Calculated properties

Compound	Space group	System	Functional	N(E) within ~0.2 eV of E_F [states/eV per atom]	Average Fermi velocity [10⁵ m/s]	DOS spin polarization near E_F [%]	max. atomic spin moment m_s [Bohr magnetons]
cubic NiCo₃	#221	pressure: 3 GPa	revTPSS	0.999	3.124	-70.87	1.677